Simulation summary

At the BLYP level, Si8Ge6SnC (Cm) (remark: doubtful: it includes the strain energy of another functional's geometry) shows a ΔH_mix relative to Si4Ge3Sn (Pm) and Si4Ge3C (Pm) of 23.33 meV per atom.